Calculated properties

RhSnY2 (#11) / HSE06 / calculated energy band gap: 0.0 eV
Ti3Pd4 (R-3), Co substituting for Pd (8-fold site), 1 in 16 / PBEsol / substitutional energy: 0.2 eV
NiP2Si (#156), Ge_Si, substituted fraction x = 1/9 / PET-OMAD-S (machine-learned potential) / substitutional energy: 0.4 eV
Cl5Cs4Tl (110) surface (#79), 15.1 Å thick layer / N12 / VBM depth below vacuum: 4.9 eV
LaRh2 (10-10) surface (#194), 13.9 Å thick layer / HSE06 (remark: doubtful: it includes the strain energy of another functional's geometry) / surface energy: 1.4 J m-2
CuIrSrZn (11-20) surface (#160), 10.7 Å thick layer / PBEsol / work function: 3.6 eV
IrNiSi4 (R-3m) / rev-vdW-DF2 / average DOS within approximately ±0.2 eV of the Fermi level: 0.228 states/eV per atom
B5P2AsSb2 (R3m), Bi substituting for Sb (site 2 of 2), 1 in 6 / B1WC / calculated width of the largest electronic gap close to EF: 1.115 eV / calculated energy separation between the highest filled and lowest empty states: 1.115 eV
Sn3O4 (Pbam), (100) surface, 18.2 Å film / vdW-DF-C09 / E_vac − E_CBM: 4.4 eV
HfMoO4 (#65), V_O^0 (next to 1 Hf and 2 Mo), supercell size: 24 atoms / r2SCAN / net spin magnetization integrated over the cell: 8 Bohr magnetons / highest spin magnetic moment among all atomic sites: 1.243 Bohr magnetons
PuRh3 (#221), Pu_Rh^0, supercell size: 32 atoms / LDA+SOC / average DOS within approximately ±0.4 eV of the Fermi level: 2.001 states/eV per atom / net spin magnetization integrated over the cell: 26.69 Bohr magnetons / highest spin magnetic moment among all atomic sites: 3.480 Bohr magnetons / maximum magnitude of the site-projected orbital moment: 2.713 Bohr magnetons
Ag4Ba3Sn2 (#12) / PBEsol (remark: without LO-TO splitting) / maximum zone-center phonon frequency (no LO-TO splitting): 167 cm^-1